DFT-r2SCAN predicts that the (111) surface plane of Hf2N [P42/mnm] (remark: on the Hf3N side of (111), next to Hf) has a barrier to splitting adsorbed N2 in r2SCAN of 0.27 eV and an energy of N2's fragments side by side in r2SCAN of -6.10 eV.
DFT-r2SCAN predicts that the (010) surface plane of ordered Ta2.5Nb2.5Mo [C2/m] (remark: on (010), next to Nb and Ta) has a barrier to splitting adsorbed N2 in r2SCAN of 0.82 eV, an energy of N2's fragments side by side in r2SCAN of -4.88 eV and a transition-state energy for splitting N2 in r2SCAN of -2.447 eV.
DFT-r2SCAN predicts that the (110) surface of Nb3Tc [P4/mmm] (remark: on (110), next to Nb) has a barrier to splitting adsorbed N2 in r2SCAN of 0.93 eV, an energy of N2's fragments side by side in r2SCAN of -2.90 eV and a transition-state energy for splitting N2 in r2SCAN of -2.414 eV.
DFT-r2SCAN predicts that the (101) surface of La3ZnO [Imma] (remark: on the LaZn side of (101), next to La and Zn) has a barrier to splitting adsorbed N2 in r2SCAN of 0.14 eV and an energy of N2's fragments side by side in r2SCAN of -4.13 eV.
DFT-r2SCAN gives the (20-21) surface plane of Co6ScAs4 [P-6m2] (remark: on the CoAs side of (20−21), next to Co and Sc) a barrier to splitting adsorbed N2 in r2SCAN of 1.73 eV, a barrier to splitting gaseous N2 in r2SCAN of 0.85 eV, an energy of N2's fragments side by side in r2SCAN of -0.90 eV and a transition-state energy for splitting N2 in r2SCAN of 0.845 eV.
DFT-r2SCAN gives the (01-12) surface plane of RhNb7 [R-3m] (remark: on (01−12), next to Nb) a barrier to splitting adsorbed N2 in r2SCAN of 0.80 eV, an energy of N2's fragments side by side in r2SCAN of -4.77 eV and a transition-state energy for splitting N2 in r2SCAN of -2.368 eV.
DFT-r2SCAN predicts that the (010) surface of CrB-type YGe [Cmcm] (remark: on (010), next to Ge and Y) has a barrier to splitting adsorbed N2 in r2SCAN of 1.94 eV, a barrier to splitting gaseous N2 in r2SCAN of 1.10 eV, an energy of N2's fragments side by side in r2SCAN of -0.97 eV and a transition-state energy for splitting N2 in r2SCAN of 1.100 eV.
DFT-r2SCAN gives the (10-10) surface plane of Ti4GaN3 [P63/mmc] (remark: on (10−10), next to Ga and Ti) a barrier to splitting adsorbed N2 in r2SCAN of 1.21 eV, a barrier to splitting gaseous N2 in r2SCAN of 0.39 eV and a transition-state energy for splitting N2 in r2SCAN of 0.393 eV.
DFT-r2SCAN predicts that the (111) surface plane of cubic Laves phase Ir2Ca (remark: on (111), next to Ir) has a barrier to splitting adsorbed N2 in r2SCAN of 2.03 eV, a barrier to splitting gaseous N2 in r2SCAN of 0.56 eV and a transition-state energy for splitting N2 in r2SCAN of 0.563 eV.
DFT-r2SCAN predicts that the (121) surface plane of AlHo2Si2 [Immm] (remark: on (121), next to Ho and Si) has a barrier to splitting adsorbed N2 in r2SCAN of 0.81 eV and a barrier to splitting gaseous N2 in r2SCAN of 0.53 eV.
DFT-r2SCAN predicts that the (021) surface of Hf2ZrO [Cc] (remark: on the Hf2ZrO side of (021), next to Hf and Zr) has a barrier to splitting adsorbed N2 in r2SCAN of 0.61 eV, an energy of N2's fragments side by side in r2SCAN of -7.86 eV and a transition-state energy for splitting N2 in r2SCAN of -3.454 eV.